Computed values

Crystal; Symmetry; Case; Functional; Remark; Result
La6IrO12; #148; -; PBEsol; -; maximum atom-resolved spin moment 1.524 Bohr magnetons
BaTaCoO6; #149; parallel (FM) spin order; r²SCAN; -; maximum atom-resolved spin moment 1.426 Bohr magnetons
MnGeO2; #36; -; rev-vdW-DF2; -; maximum atom-resolved spin moment 4.114 Bohr magnetons
MnSbS2Br; C2/m; -3% biaxial strain in the (001) plane; PBEsol; -; "maximum atom-resolved spin moment 4.301 Bohr magnetons; energy relative to the unstrained structure 12.74 meV atom⁻¹; average in-plane stress (σxx + σyy)/2 (tensile > 0) -3.144 GPa"
CrRuP; #62; pressurized to 7.5 GPa; WC; -; maximum atom-resolved spin moment 2.551 Bohr magnetons
MnBeSe2; #115; magnetic ordering: UUD; HSE06; -; "maximum atom-resolved spin moment 4.431 Bohr magnetons; energy relative to the ferromagnetically initialized state -73.53 meV per Mn atom"
MgCoC4N4Se4; I-4; -; LDA; -; maximum atom-resolved spin moment 2.425 Bohr magnetons
PbFCl-type gadolinium oxychloride; -; +3% axial strain in the [001] direction; r²SCAN; -; "maximum atom-resolved spin moment 6.754 Bohr magnetons; energy relative to the unstrained structure 1.797 meV atom⁻¹; uniaxial tensile stress (negative in compression) 1.174 GPa"
MnCr2SiSe6; #146; -1% (0001) biaxial strain; MS-PBEl; -; maximum atom-resolved spin moment 4.346 Bohr magnetons
C6H8Cl6Cu2N4; #2; -; r2SCAN+D4; not the ground state; maximum atom-resolved spin moment 0.581 Bohr magnetons
Nb2WReS8; Pmm2; on the lattice of Nb2WReSe8; r2SCAN+rVV10; doubtful: two programs disagree under rVV10; maximum atom-resolved spin moment 0.462 Bohr magnetons
Ag2InNiF8; P2/m; -; HSE06; -; maximum atom-resolved spin moment 1.644 Bohr magnetons